First-principles data

crystal & space group & theory & remark & magnetization M [Bohr magnetons per atom] \\
\hline
Sn9Sb6OSe2 & Cm & DFT-r2SCAN & - & 0.00 \\
BiScO4 & P2/c & DFT-HSE06 & - & 0.00 \\
TiSi2O6 & P43212 & DFT-HSE06 & - & 0.00 \\
Fe2W2MoO12 & P21/c & r2SCAN+U & the magnetic order is undecided & 0.00 \\
Sr4La2Bi2Zn3NiTa4O24 & P-1 & DFT-r2SCAN & the magnetic order is undecided & 0.05 \\
Mg3FeO4 & I4/mmm & r2SCAN+U & - & 0.00 \\
CdZn2MnN16H32Cl8 & P2/m & r2SCAN+rVV10 & the magnetic order is undecided & 0.08 \\
LiRh4InGa4 & P4/m & r2SCAN+rVV10 & - & 0.00 \\